At the PET-MAD-S 1.6 (machine-learned potential) level, ReSeTe(110) (F-43m) (9.0 Å thick film) shows a γ_surf of 1.06 J/m².
According to WC, LaAgSb2(100) (P4/nmm) (4.4 Å thick film) (remark: doubtful) has a density of states within about 0.2 eV of the Fermi energy of 0.350 states/eV per atom.
According to r²SCAN, Hf5ZrAl2C2 (Amm2) has an average distance d_avg from Hf to the 2 nearest atoms of 2.272 Å.
According to HSE06, the neutral Ga vacancy (10-fold site) in MnFe6Ga6 (Immm) (26 atoms per supercell) has a density of states within about 0.4 eV of the Fermi energy of 0.337 states/eV per atom, a spin polarization around the Fermi energy of -28.91 %, a net magnetic moment of the simulation cell (spin only) of 37.67 μB and a largest on-site spin moment of 4.231 μB.
According to HSE06, zircon-type EuCrO4(100) (7.3 Å thick film) has a total magnetic moment per atom of 1.17 μB/atom.
According to GAM, Hf8FeCoZn2 (I4/mmm) has an E_f of -0.09 eV/atom.
At the PBEsol level, the neutral Cu vacancy (site 2 of 2) in copper germanium selenide (P31m) (36-atom cell, chemical potentials of the pure elements) shows an E_form of 0.35 eV.
According to HSE06, RbK2H2F(110) (I4/mmm) (11.2 Å thick film) has a calculated minimum direct band gap of 3.760 eV.
At the r²SCAN level, Sc4FeBi(001) (C2/c) (10.3 Å thick film) shows a γ_surf of 1.35 J/m².
At the HSE06 level, the neutral Pd vacancy (4-fold site) in Pd5S2 (P-1) (supercell of 28 atoms, under sulfur-rich conditions) (remark: doubtful: it includes the strain energy of another functional's geometry) shows an E_form of 0.17 eV.
At the HISS level, LaNiAgSi2(100) (P4/nmm) (8.3 Å thick film) shows a density of states within about 0.2 eV of the Fermi energy of 0.447 states/eV per atom.
According to OFR2, Zr4CuNi (I422) has a density of states within about 0.4 eV of the Fermi energy of 1.195 states/eV per atom.
According to PBEsol, Sr2GaSbP(100) (P21/m) (7.0 Å thick film) has an E_vac − EF of 2.95 eV.
According to LDA, Sn substituting for In (site 3 of 4) in In4AlP4As (Imm2) (1 in 12) has a calculated maximum bandgap in the neighbourhood of the Fermi energy of 0.528 eV and a calculated HOMO-LUMO gap of 0.000 eV.
According to AM05, Li3CuAgO4 (Cm) (remark: doubtful: the cell and its end members may not have kept one structure) has a formation energy referenced to the C2/m phases of Li3Cu2O4 and Li3Ag2O4 of 18.00 meV per atom.
According to r²SCAN, CaPdBi (F-43m) has an E_f of -0.77 eV/atom.
According to LDA, a 2D form of Zr2TiS3Se3 (Cm) (1-layer slab) has a VBM depth below vacuum of 5.83 eV.
At the LDA level, ordered Hf0.5Ti0.5N (P-3m1) (remark: doubtful: it includes the strain energy of another functional's geometry) shows an E_f of -2.37 eV/atom.
At the r²SCAN level, In at the Ti position in Ti2GaC MAX phase (P63/mmc) (1 out of 16) shows an energy of substitution of 3.44 eV.
According to PBEsol, Mn at the Pd position in PdTe5 (P2/m) (1 out of 4) has a density of states within about 0.4 eV of the Fermi energy of 0.507 states/eV per atom, a spin polarization around the Fermi energy of -12.80 %, a net magnetic moment of the simulation cell (spin only) of 2.416 μB and a largest on-site spin moment of 2.539 μB.
At the r²SCAN level, Cu2Ga4S6IBr (P1) shows an atomic volume of 22.1 Å3/atom.
According to HSE06, Ag2GeSTe2(100) (Cmc21) (13.0 Å thick film) has an electron affinity of 4.23 eV.
At the PBEsol level, Ho3CuSiS7 (P63) shows a lattice parameter a of 9.764 Å and a lattice parameter c of 5.586 Å. In experiments on Ho3CuSiS7 (P63), a = 9.814 Å (hexagonal).
At the PBEsol level, the neutral Ta vacancy in TaMnCo2 (Fm-3m) (32-atom cell, chemical potentials of the pure elements) shows an E_form of 3.00 eV.
At the r²SCAN level, Ti3Cu4Si2(10-10) (P-62m) (20.9 Å thick film) shows an E_vac − EF of 3.65 eV.
At the PBEsol level, neutral vanadium on the Mn site in ZrVMn4 (F-43m) (24 atoms per supercell) shows a density of states within about 0.4 eV of the Fermi energy of 1.433 states/eV per atom, a spin polarization around the Fermi energy of 7.02 %, a net magnetic moment of the simulation cell (spin only) of 6.56 μB and a largest on-site spin moment of 0.561 μB.
According to PBEsol+DMFT, Nb2RhAu2(001) (Immm) (14.3 Å thick film) has a calculated energy band gap of 0.00 eV.
According to rVV10, HfZrTi2S4Se4 (C2/m) has an atomic volume of 22.7 Å3/atom.
At the HSE06 level, the (110) surface of MnAgAl2 (P4/mmm) (7.9 Å film) (remark: doubtful) shows a spin polarization around the Fermi energy of -23.22 %.
At the LDA level, MgTi2C (R3m) (remark: doubtful: it includes the strain energy of another functional's geometry) shows an E_f of -0.49 eV/atom.
At the LDA level, Mn2SeSO8 (Amm2) shows a CBM effective mass of 1.27 m0.
According to HSE06, Hf3NbAl2(10-10) (P-3m1) (8.3 Å thick film) has a calculated energy band gap of 0.00 eV.